First-principles data

Calculations on ordered Mg₀.₅Zn₀.₅O in P3m1 (+0.8% biaxial strain in the (0001) plane) with PBE+D3(BJ) yield a volume of 12 Å^3/atom.